DFT results

tetragonal Zr2Si3Ge5 in I-4m2, #119 by MACE-MPA-0 (machine-learned potential) (remark: doubtful: it relaxed to a cell whose proportions differ from the given one's by over 8%) -> V/N 23.9 Å³/atom
MgCuAl2 in Cmcm by PBE+D3 -> near-Fermi-level density of states (DOS, window half-width ≈ 0.2 eV) 0.269 states/eV per atom
monoclinic ScSb3Se4Te2 in Cm, #8, neutral Sb_i, 30-atom supercell, referenced to the pure elements by optB88-vdW (remark: doubtful: it includes the strain energy of another functional's geometry) -> formation enthalpy 3.44 eV
NaLiTa2O6 in R3 by PBEsol (remark: doubtful) -> mh* (harmonic average over directions) 2.124 m₀
fcc Cu by PBE -> unit cell dimension a 3.619 Å, mass per unit volume 8.906 g/cm^3, ⟨dNN⟩ 2.559 Å, shortest interatomic contact 2.559 Å; vs observed: a = 3.61 Å (fcc, 298 K), density 8.94 g/cm³ (fcc)
tetragonal RuPd2NiGe2 (ruthenium palladium nickel germanide) in P-4m2, #115, neutral Ru_Ni, 24-atom supercell, referenced to the pure elements by LDA (remark: doubtful: it includes the strain energy of another functional's geometry) -> formation enthalpy 1.34 eV
Ti3S4 in P63/m by PBEsol -> formation energy from the elements -1.61 eV/atom
BaPbSn2F8 (barium lead tin fluoride), sheet by PBE -> CBM depth below vacuum 1.67 eV
orthorhombic TiVSi2 (titanium vanadium silicide) in Immm, #71 by PET-OMat-S (machine-learned potential) -> softest optical mode frequency at q = 0 (negative if unstable) 81.34 1/cm
monoclinic YTaO4 (yttrium tantalum oxide) in P21, #4 by GW (G₀W₀@PBEsol) -> calculated VBM–CBM gap 4.67 eV; vs observed: YTaO4 (phase not stated): optical gap 5.1 eV (absorbance spectrum)
AgCu, (001) film, about 9 Å thick, with Ir for the outermost Ag by r2SCAN -> WF 5.40 eV
(1 1 0) orthorhombic Pt-Ga compound PtGa4 surface in Ccce, #68, 5.0 Å thick layer by r2SCAN -> WF 4.47 eV
trigonal TiSnS3Se in P3m1, #156, neutral O_i, 24-atom supercell at +1.6% equibiaxial strain parallel to (0001), pure elements as reservoirs by PBE+D3(BJ) (remark: doubtful: the cells may differ in a second way, such as a distortion that only some of them made, so their differences needn't come from the stated change) -> formation enthalpy -1.18 eV
(0 0 1) tetragonal gamma-LiAlO2 surface, 7.8 Å thick layer by HSE06@PBE -> calculated minimum direct energy gap 5.455 eV
monoclinic SnPt4Se10 (tin platinum selenide) in C2/m, #12 by PET-MAD-S 1.6 (machine-learned potential) (remark: doubtful: it includes the strain energy of another functional's geometry) -> formation energy from the elements -0.42 eV/atom
monoclinic Zn3Cd2HgS6 (zinc cadmium mercury sulfide) in Pm, #6 by Stillinger-Weber (force field) -> bulk modulus B0 75 GPa
MgZn4SeTe4 in Imm2, (100) surface, 6.5 Å film by PBE -> surface energy γ 0.27 J/m^2
orthorhombic HfZrTiN3 (hafnium zirconium titanium nitride) in Imm2, #44, neutral V_N (site 1 of 3), 30-atom supercell, referenced to the pure elements by r2SCAN (remark: doubtful: it includes the strain energy of another functional's geometry) -> formation enthalpy 3.58 eV
rhombohedral BiAlO3 in R3c, #161, Ti_Al, site fraction 1/8 by SevenNet-0+D3(BJ) (machine-learned potential) -> energy of substitution -0.12 eV
ZrTi2 in P6/mmm, Y substituting for Zr, 25% Y by PBEsol -> unit cell dimension a 4.676 Å, c 3.021 Å, doped-site bond distance d_avg, averaged over the 14 nearest neighbours 3.102 Å, volumetric strain based on volume per atom 2.464 %
trigonal WMoSi2C4 in P3m1, #156, Ga_Si (site 1 of 2), site fraction 1/8 by PET-OMAD-S (machine-learned potential) -> energy of substitution 1.63 eV
triclinic Pd3PtSe4S4 in P-1, #2 by PBEsol -> alloy formation enthalpy from the P21/c parent compounds PdSeS and PtSeS 0.321 meV/atom
monoclinic Hf5NbC6 (hafnium niobium carbide) in C2/m, #12 by MACE-MPA-0 (machine-learned potential) -> formation energy from the elements -0.96 eV/atom
trigonal HfTi2N3 (hafnium titanium nitride) in P-3m1, #164, neutral V_Hf, 24 atoms per supercell by r²SCAN+rVV10 -> near-Fermi-level density of states (DOS, window half-width ≈ 0.4 eV) 0.337 states/eV per atom
monoclinic InS (indium sulfide) in C2/m, #12, sheet, 1L by PBE+D3(BJ) -> CBM depth below vacuum 3.73 eV
Bi2O2Se in I4/mmm, (101) surface, 7.4 Å film by HSE06@PBE -> ionization potential 5.30 eV; vs observed: Bi2O2Se (I4/mmm): ionisation energy 5.1 eV (n-type, valence band level)
WMoSeTe3 in C2/m, sheet, 2 layers by rev-vdW-DF2 -> effective mass of electrons 1.12 m₀
trigonal RhAsI in P3m1, #156, sheet, number of layers: 2 by PBE (remark: doubtful) -> WF 4.51 eV
(0 0 1) fcc Ru surface, 21.0 Å thick layer by LDA -> calculated VBM–CBM gap 0.00 eV; vs observed: bulk Ru (phase not stated): band gap 0 eV (a metal, no gap)
monoclinic In4Te5S in Cm, #8, neutral V_Te (site 2 of 3), 30-atom supercell, referenced to the pure elements by PET-OMat-S (machine-learned potential) -> formation enthalpy 1.49 eV
monoclinic In4Se3S in Cm, #8, sheet, number of layers: 2 by HSE06@PBE -> calculated minimum direct energy gap 1.833 eV
rhombohedral Zn3TeO6 in R3, #146, neutral V_Zn (site 1 of 3), 40 atoms per supercell by r2SCAN -> mean outward displacement of first-shell atoms from the defect site 0.131 Å, maximum host-atom displacement 0.244 Å